Simulation summary

* BaSr3Cu2Si4O14 [Cm, monoclinic]: MACE-MPA-0 (machine-learned potential) average volume per atom 14.7 Å³ per atom
* Cs2MgCdP2 [P-4m2], neutral P vacancy, 24-atom cell: DD-r2SCANH computed energy separation between the highest filled and lowest empty states 0.000 eV
* copper titanium antimonide CuTi2Sb3 [P-4m2, tetragonal], Sb-site Ge (5-fold site), site fraction 1/12: r²SCAN density of states within about 0.4 eV of the Fermi energy 0.653 states/eV per atom
* palladium gallium oxide PdGaO2 [R-3m, rhombohedral], (11-20) facet, slab thickness = 7.3 Å: HSE06 (remark: doubtful: it includes the strain energy of another functional's geometry) surface energy per unit area 1.22 J/m^2
* Ti6MoCo5 [Immm], (001) surface, 6.3 Å film: r²SCAN (remark: doubtful) surface energy per unit area 2.36 J/m^2
* strontium silver vanadium telluride SrAgVTe3 [P21/m, monoclinic], (100) facet, slab thickness = 7.6 Å: r2SCAN+rVV10 density of states within about 0.2 eV of the Fermi energy 0.335 states/eV per atom, spin polarization ratio near the Fermi energy 93.28 %, highest spin moment of any atom 2.225 μ_B
* zirconium sulfide ZrS3 [P21/m, monoclinic], Zr-site Rh, site fraction 1/8: r²SCAN total magnetic moment per cell 1 μ_B, highest spin moment of any atom 0.190 μ_B
* lanthanum copper tungsten oxide LaCuW2O8 [P-1, triclinic], O-site P (site 7 of 8), site fraction 1/16: DD-RSH-CAM computed largest energy gap near the Fermi level 3.126 eV, computed energy separation between the highest filled and lowest empty states 3.126 eV, total magnetic moment per cell 1 μ_B, highest spin moment of any atom 0.783 μ_B
* manganese copper sulfide MnCu4S5 [I-4, tetragonal]: MACE-MPA-0 (machine-learned potential) lowest zone-center optical phonon frequency (negative if imaginary) 75.65 1/cm
* Sr2CuO2Cl2 [I4/mmm, tetragonal]: AM05 density of states within about 0.4 eV of the Fermi energy 0.140 states/eV per atom
* niobium vanadium oxide NbVO5 [P21/m, monoclinic], (010) facet, slab thickness = 7.4 Å: N12 VBM depth below vacuum 6.89 eV
* nickel indium bismuth antimonide Ni4In6BiSb [Amm2, orthorhombic]: r²SCAN average volume per atom 18.9 Å³ per atom